First-principles data

Formula, System, Functional, Remark, "Change in Griffith work of interfacial separation per solute atom (Rice-Wang, negative if embrittling), solute at the energetically preferred site on either fracture surface [eV]"
P at the Σ13 (510)[001] symmetric tilt grain boundary in bcc Mo, one solute atom per 0.76 nm², RPBE, only its sign in r2SCAN was checked against measurements, -0.86